DFT results

SrMg5In2 [Immm]; r2SCAN; mean Sr Bader volume 23.3 Å^3; mean Mg Bader volume 14.1 Å^3; mean In Bader volume 59.8 Å^3
Na2Ba4Ru2O11 [Amm2]; HSE06; computed bandgap 1.35 eV
CsS2 [I-42d]; r2SCAN+rVV10; number of electrons in occupied 5p states per Cs atom 6.0; centroid of the occupied Cs 5p PDOS (E_VBM = 0) -8.11 eV; number of electrons in occupied 3p states per S atom 4.5; centroid of the occupied S 3p PDOS (E_VBM = 0) -2.80 eV
YPdAgSi2 [I-4m2]; r2SCAN; B0 126 GPa
Cr3S4-type FeTi2S4 [C2/m]; r2SCAN; elastic stiffness C11 145 GPa; elastic stiffness C12 44.5 GPa; elastic stiffness C13 27.2 GPa; elastic stiffness C22 148 GPa; elastic stiffness C23 30.5 GPa; elastic stiffness C33 148 GPa
C6H9N3O5 [P-1]; r2SCAN+rVV10 shifted to the HSE06 gap; refractive index for 589 nm light polarised at an angle of 4° to the a-axis 1.47; 589 nm refractive index along an indicatrix axis inclined at 34° to b 1.77; refractive index at 589 nm at 50° to the c axis 1.90
Sr3CaMg [C2/m]; r2SCAN; volume per atom 46.1 Å3/atom
Zr15VO32 [P1]; r2SCAN+U; net magnetic moment μ 0.02 μB/atom
KHoMo2O8 [Pbcn]; r2SCAN (remark: 4f levels left out); bandgap pressure coefficient αP -0.7 meV/GPa; computed change in band gap per unit volumetric strain 0.02 eV; computed derivative of the smallest direct gap with respect to ln V 0.02 eV; bulk modulus 32.1 GPa
MgMn2V4O12 [C2]; r2SCAN+U shifted to the HSE06 gap; n (E ∥ b, λ = 589 nm) 2.26; refractive index for 589 nm light polarised at an angle of 23° to the a-axis 2.31; refractive index at 589 nm at 47° to the c axis 2.44
Y2Ni [C2/m]; r2SCAN (remark: metallic, and in good metals electrons carry most of the heat); K/μ 2.05; P-wave velocity VP 4.02 km/s; transverse elastic wave velocity vt 2.18 km/s; mean sound velocity vm 2.44 km/s; TD 250 K; minimum lattice thermal conductivity 0.55 W m⁻¹ K⁻¹
KGeWO5 [C2/c]; r2SCAN+U; nearest-neighbour Ge–O distance 1.76 angstrom; nearest-neighbour W–O distance 1.92 angstrom; nearest-neighbour K–O distance 2.60 angstrom
In3Ga11 [Immm]; r2SCAN; smallest gallium–gallium separation d_min 2.57 angstrom; nearest-neighbour In–Ga distance 3.09 angstrom
SrRhCuSb2 [P4/nmm]; r2SCAN; electronic DOS at the Fermi energy 0.42 per eV per atom
Ba8GaGe2 [C2/m]; r2SCAN; elastic stiffness C11 27.3 GPa; elastic stiffness C12 11.8 GPa; elastic stiffness C13 10.0 GPa; elastic stiffness C22 32.8 GPa; elastic stiffness C23 10.6 GPa; elastic stiffness C33 26.4 GPa
ordered InI0.25Br0.75 [Cmmm]; HSE06; computed minimum direct energy gap 1.38 eV; computed energy gap including spin-orbit interaction 1.33 eV; computed minimum direct band gap with spin-orbit coupling 1.33 eV